ZrRhZnIn in F-43m, neutral Zn-on-In antisite, 32-atom cell, from the pure elements by HSE06 hybrid DFT (remark: doubtful: it includes the strain energy of another functional's geometry) => defect formation enthalpy ΔH_f 0.49 eV
ordered W0.5Mo0.5Se2 in P-6m2, neutral interstitial F, 24-atom cell, from the pure elements by r2SCAN meta-GGA (remark: doubtful: it includes the strain energy of another functional's geometry) => defect formation enthalpy ΔH_f 0.09 eV
ScPt2Zn2Ga2 in R-3m, neutral Zn-on-Sc antisite, 28-atom cell, from the pure elements by r2SCAN+D3(BJ)-ATM+SOC (remark: doubtful: it includes the strain energy of another functional's geometry) => defect formation enthalpy ΔH_f 2.42 eV
Ta4NiAl in P4/mcc, neutral Ta vacancy, 24-atom cell, from the pure elements by PET-OMat-S (machine-learned potential) => defect formation enthalpy ΔH_f 3.15 eV
ZrTiAs2Te2 in Imm2, neutral Te-on-Ti antisite, 30-atom cell, from the pure elements by r2SCAN meta-GGA => defect formation enthalpy ΔH_f 4.75 eV
ordered In0.2Ga0.8N in Imm2, neutral Ga-site vacancy (site 2 of 2), 30-atom cell, from the pure elements by HSE06 hybrid DFT (remark: doubtful: it includes the strain energy of another functional's geometry) => defect formation enthalpy ΔH_f 7.76 eV
InGa6As7 in Cm, neutral Ga vacancy (site 5 of 6), 42-atom cell, from the pure elements by r2SCAN+D4 (remark: doubtful: it includes the strain energy of another functional's geometry) => defect formation enthalpy ΔH_f 3.79 eV
HfGe3O8 in C2/m, neutral interstitial H, 36-atom cell, from the pure elements by vdW-DF2 (remark: doubtful: it includes the strain energy of another functional's geometry) => defect formation enthalpy ΔH_f 1.88 eV
HfBr2I2 in P2/c, neutral Br-site vacancy, 30-atom cell, from the pure elements by SevenNet-l3i5+D3(BJ) (machine-learned potential) => defect formation enthalpy ΔH_f 2.24 eV
SrPd4Si in Pmma, neutral Si-site vacancy, 24-atom cell, from the pure elements by OFR2 (remark: doubtful: it includes the strain energy of another functional's geometry) => defect formation enthalpy ΔH_f 2.69 eV
TiAgAl2 in P4/mmm, neutral Ti-on-Al antisite, 32-atom cell, from the pure elements by r2SCAN meta-GGA => defect formation enthalpy ΔH_f 0.55 eV
CuGa4AlTe8 in P-42m, neutral interstitial Te, 28-atom cell, from the pure elements by HSE06 hybrid DFT (remark: doubtful: it includes the strain energy of another functional's geometry) => defect formation enthalpy ΔH_f 2.43 eV
SrMgCu2Si2 in P-3m1, neutral Cu-on-Si antisite, 24-atom cell, from the pure elements by r2SCAN meta-GGA => defect formation enthalpy ΔH_f 0.68 eV
Rb7Au5O2 in Immm, neutral Au-site vacancy (10-fold site), 28-atom cell, from the pure elements by DFT-LDA (remark: doubtful: it includes the strain energy of another functional's geometry) => defect formation enthalpy ΔH_f 0.56 eV
Ti2Co2Cu2GaAl in P-4m2, neutral Ti-site vacancy (site 1 of 2), 32-atom cell, from the pure elements by r2SCAN+SOC (remark: doubtful: it includes the strain energy of another functional's geometry) => defect formation enthalpy ΔH_f 1.54 eV
MgAgP in F-43m, neutral P-on-Mg antisite, 24-atom cell, from the pure elements by DFT (PBEsol) => defect formation enthalpy ΔH_f 3.06 eV